DFT results

formula & symmetry & system & measured & method & calculated band gap [eV] \\
\hline
YInGa2O6 & R3 & - & - & GGA-PBEsol & 2.46 \\
SrCaF4 & P4/nmm & - & - & PBE0 & 9.95 \\
CsInNb2O7 & P4/mmm & on the lattice of CsLaNb2O7 & - & GGA-PBE & 0.00 \\
VO2 & I4/m & at 15 GPa & VO2 (phase not stated) at ambient pressure: band gap = 0.67 eV (semiconducting state, below transition) & LAK & 0.00 \\